{"compound": "Ta3W2", "space_group": "I4/mmm, No. 139", "system": "H_i^0 defect, 25-atom cell, W-rich", "method": "HSE06", "remark": "doubtful: it includes the strain energy of another functional's geometry", "defect formation enthalpy ΔHf [eV]": -0.5}
{"compound": "Ga3AsSb2", "space_group": "Pmm2", "system": "neutral As-on-Sb antisite (site 3 of 3), 24-atom cell, from the pure elements", "method": "PBEsol", "defect formation enthalpy ΔHf [eV]": -0.2}
{"compound": "CsIn5S8", "space_group": "C2/m, No. 12", "system": "V_S^0 defect (site 4 of 4), 28-atom cell, from the pure elements", "method": "r²SCAN", "defect formation enthalpy ΔHf [eV]": 2.5}
{"compound": "Pt7Cu4", "space_group": "P-1, No. 2", "system": "Cu_Pt^0 defect (site 2 of 4), 33-atom cell, Cu-rich", "method": "r²SCAN", "defect formation enthalpy ΔHf [eV]": -0.4}
{"compound": "HfTiN", "space_group": "P3m1, No. 156", "system": "Ti_i^0 defect, 27-atom cell, from the pure elements", "method": "PET-MAD-S 1.6 (machine-learned potential)", "defect formation enthalpy ΔHf [eV]": 4.7}
{"compound": "Ca4PdAu2Ag", "space_group": "R-3m", "system": "neutral Pd vacancy, 32-atom cell, from the pure elements", "method": "LDA", "remark": "doubtful: it includes the strain energy of another functional's geometry", "defect formation enthalpy ΔHf [eV]": 1.4}
{"compound": "ScNb2Si2", "space_group": "P4/mbm", "system": "neutral Nb vacancy, 30-atom cell, from the pure elements", "method": "r²SCAN", "defect formation enthalpy ΔHf [eV]": 3.7}
{"compound": "Co3CuAl2", "space_group": "P4mm, No. 99", "system": "V_Cu^0 defect, 24-atom cell, from the pure elements", "method": "HSE06", "remark": "doubtful: it includes the strain energy of another functional's geometry", "defect formation enthalpy ΔHf [eV]": 0.1}
{"compound": "La2AgAl7", "space_group": "P-4m2, No. 115", "system": "La_i^0 defect, 30-atom cell, from the pure elements", "method": "OFR2", "remark": "doubtful: it includes the strain energy of another functional's geometry", "defect formation enthalpy ΔHf [eV]": 3.2}
{"compound": "Zr3CuAl3Si2", "space_group": "P31m, No. 157", "system": "Si_Al^0 defect, 54-atom cell, from the pure elements", "method": "r²SCAN", "defect formation enthalpy ΔHf [eV]": 0.7}
{"compound": "Bi4Sb2SeTe8", "space_group": "P3m1, No. 156", "system": "V_Bi^0 defect (site 2 of 4), 45-atom cell, from the pure elements", "method": "vdW-DF-cx", "remark": "doubtful: it includes the strain energy of another functional's geometry", "defect formation enthalpy ΔHf [eV]": 2.5}
{"compound": "ZnO", "space_group": "Pm-3n", "system": "neutral O vacancy, 24-atom cell, Zn-rich", "method": "r²SCAN", "defect formation enthalpy ΔHf [eV]": 1.0}
{"compound": "SrCa5Ag6", "space_group": "P2/m, No. 10", "system": "V_Ca^0 defect (site 1 of 3), 24-atom cell, from the pure elements", "method": "r²SCAN+rVV10", "defect formation enthalpy ΔHf [eV]": 0.7}
{"compound": "Ga6Se5S", "space_group": "P3m1", "system": "neutral Se vacancy (site 2 of 5), 36-atom cell, from the pure elements", "method": "r²SCAN+D3(BJ)", "defect formation enthalpy ΔHf [eV]": 3.2}
{"compound": "ZrPdIn5", "space_group": "P4/mmm", "system": "neutral Zr-on-Pd antisite, 28-atom cell, from the pure elements", "method": "AM05", "remark": "doubtful: it includes the strain energy of another functional's geometry", "defect formation enthalpy ΔHf [eV]": 1.5}
{"compound": "Ca3Cu2O4Br2", "space_group": "I4/mmm, No. 139", "system": "V_Ca^0 defect (8-fold site), 33-atom cell, from the pure elements", "method": "r²SCAN+D3(BJ)", "defect formation enthalpy ΔHf [eV]": 7.3}
{"compound": "Sn4GeSi9", "space_group": "Cm, No. 8", "system": "V_Sn^0 defect (site 4 of 4), 42-atom cell, from the pure elements", "method": "r²SCAN", "remark": "doubtful: a label or description may not fit the structure that was computed", "defect formation enthalpy ΔHf [eV]": 1.9}
{"compound": "Na2MgAlF7 weberite", "system": "V_F^0 defect (next to 1 Al), 44-atom cell, from the pure elements", "method": "SOGGA11", "remark": "doubtful: it includes the strain energy of another functional's geometry", "defect formation enthalpy ΔHf [eV]": 6.6}
{"compound": "Ag6Al5", "space_group": "Cm, No. 8", "system": "V_Al^0 defect (next to 4 Ag and 8 Al), 33-atom cell, Al-rich", "method": "r²SCAN", "defect formation enthalpy ΔHf [eV]": 0.6}
{"compound": "Ni6Zn2C", "space_group": "Fm-3m, No. 225", "system": "Ni_Zn^0 defect, 36-atom cell, from the pure elements", "method": "r²SCAN", "defect formation enthalpy ΔHf [eV]": 1.5}
{"compound": "Sr4Zn", "space_group": "Pm-3m, No. 221", "system": "V_Zn^0 defect, 35-atom cell, Sr-rich", "method": "PBEsol", "defect formation enthalpy ΔHf [eV]": 0.0}
{"compound": "K2PbHfSe4", "space_group": "P2/m, No. 10", "system": "K_Pb^0 defect, 32-atom cell, from the pure elements", "method": "PBEsol", "defect formation enthalpy ΔHf [eV]": -0.3}
{"compound": "Ge15C", "space_group": "P1, No. 1", "system": "V_Ge^0 defect (site 11 of 15), 32-atom cell, C-rich", "method": "HSE06", "remark": "doubtful: it includes the strain energy of another functional's geometry", "defect formation enthalpy ΔHf [eV]": 2.6}
{"compound": "TiAlV2C4", "space_group": "P-1", "system": "neutral V vacancy, 32-atom cell, from the pure elements", "method": "r²SCAN+rVV10", "defect formation enthalpy ΔHf [eV]": 7.2}